Simulation summary

| compound | symmetry | system | functional | average nearest-neighbor outward relaxation at the defect site [angstrom] | max. displacement of host atoms [angstrom] |
|---|---|---|---|---|---|
| Cd<sub>3</sub>ZnSe<sub>4</sub> | P-43m | neutral antisite Zn on the Cd sublattice (Zn<sub>Cd</sub>), 32-atom cell | r2SCAN meta-GGA | -0.162 | 0.162 |
| Y6ScGaN8 | R-3m | neutral N vacancy (site 4 of 4), 48-atom cell | r2SCAN meta-GGA | 0.093 | 0.094 |
| La<sub>2</sub>Pd<sub>3</sub>RuGe<sub>4</sub> | P-4m2 | neutral Ge vacancy (V<sub>Ge</sub>) (site 1 of 3), 30-atom cell | r2SCAN meta-GGA | -0.054 | 0.056 |
| MgScPdNi | F-43m | neutral Pd-on-Ni antisite, 32-atom cell | r2SCAN meta-GGA | 0.036 | 0.044 |